compound & space group & system & functional & remark & result \\
\hline
monoclinic Ta10VCr & C2/m & - & r2SCAN+rVV10 & - & near-Fermi-level density of states (DOS, window half-width ≈ 0.4 eV) 1.220 states/eV per atom \\
tetragonal CrRh4CuGa2 & P4/mmm & P = 2.5 GPa & r2SCAN & - & near-Fermi-level density of states (DOS, window half-width ≈ 0.4 eV) 0.491 states/eV per atom; max. Γ phonon freq. (computed cell) 284.3 cm⁻¹; maximum site-projected spin moment 2.680 μ_B \\
Hg3PtSn8 & Pm-3m & - & LDA & doubtful & near-Fermi-level density of states (DOS, window half-width ≈ 0.4 eV) 0.536 states/eV per atom \\
hexagonal ZrW2AlC2 & P6_3/mmc & using the ZrTa2AlC2 cell parameters & HSE06 & - & near-Fermi-level density of states (DOS, window half-width ≈ 0.4 eV) 0.408 states/eV per atom \\
orthorhombic SnAs3 & Pmm2 & - & r2SCAN+SOC & - & near-Fermi-level density of states (DOS, window half-width ≈ 0.4 eV) 0.359 states/eV per atom \\
monoclinic CuAuAg4 & C2/m & - & r2SCAN+D3(BJ)+SOC & - & near-Fermi-level density of states (DOS, window half-width ≈ 0.4 eV) 0.249 states/eV per atom \\
tetragonal YFeC & P4/nmm & - & PBEsol & - & near-Fermi-level density of states (DOS, window half-width ≈ 0.4 eV) 0.807 states/eV per atom; max. Γ phonon freq. (computed cell) 567.8 cm⁻¹ \\
tetragonal HfWSi & P4/nmm & - & PBEsol & - & near-Fermi-level density of states (DOS, window half-width ≈ 0.4 eV) 0.556 states/eV per atom; max. Γ phonon freq. (computed cell) 375.1 cm⁻¹ \\
tetragonal W2Mo2Si7Ge & I4mm & - & MS-PBEl & - & near-Fermi-level density of states (DOS, window half-width ≈ 0.4 eV) 0.123 states/eV per atom \\
monoclinic VZr2Se5S & Cm & - & rVV10 & - & near-Fermi-level density of states (DOS, window half-width ≈ 0.4 eV) 0.474 states/eV per atom; spin polarization near the Fermi level 72.22 %; Voigt–Reuss–Hill shear modulus 20.66 GPa; Hill-averaged Young's modulus 52.20 GPa; max. Γ phonon freq. (computed cell) 296.1 cm⁻¹; maximum site-projected spin moment 1.242 μ_B \\
monoclinic TaGa & P2_1/m & - & PBEsol & - & near-Fermi-level density of states (DOS, window half-width ≈ 0.4 eV) 0.266 states/eV per atom; max. Γ phonon freq. (computed cell) 303.0 cm⁻¹ \\
monoclinic HfTaNbC2 & C2 & - & PBEsol & - & near-Fermi-level density of states (DOS, window half-width ≈ 0.4 eV) 0.323 states/eV per atom; max. Γ phonon freq. (computed cell) 702.1 cm⁻¹; mixing enthalpy with respect to Immm HfNb2C2 and Immm HfTa2C2 -1.873 meV atom⁻¹ \\
rhombohedral La3Zn3Si2Ge & R32 & - & r2SCAN+SOC & - & near-Fermi-level density of states (DOS, window half-width ≈ 0.4 eV) 0.592 states/eV per atom; mixing enthalpy with respect to P-6m2 LaZnSi and P-6m2 LaZnGe -0.793 meV atom⁻¹ \\
monoclinic TiVMoSnS8 & P2/m & - & mTASK & - & near-Fermi-level density of states (DOS, window half-width ≈ 0.4 eV) 0.307 states/eV per atom; spin polarization near the Fermi level 86.29 %; maximum site-projected spin moment 1.764 μ_B \\
orthorhombic NaLi2S9 & Imm2 & - & PBEsol & - & near-Fermi-level density of states (DOS, window half-width ≈ 0.4 eV) 0.223 states/eV per atom; Voigt–Reuss–Hill shear modulus 12.53 GPa; Hill-averaged Young's modulus 32.02 GPa; Hill-averaged Poisson ratio 0.278; aggregate compressional wave velocity VP 4.229 km/s; vt (polycrystal) 2.345 km/s \\
LaY2Fe3Si6 & C2/m & - & r2SCAN & - & near-Fermi-level density of states (DOS, window half-width ≈ 0.4 eV) 0.674 states/eV per atom; max. Γ phonon freq. (computed cell) 398.5 cm⁻¹; mixing enthalpy with respect to R-3m LaFeSi2 and R-3m YFeSi2 15.22 meV atom⁻¹ \\